According to r2SCAN+rVV10, Zn$_2$CoFeHf$_8$ (I4/mmm) (remark: doubtful: the cells may be in different spin or electronic states, so their differences needn't come from the stated change) has an energy of mixing from Hf4FeZn and Hf4CoZn in the P4/mmm structure of -8.456 meV/atom.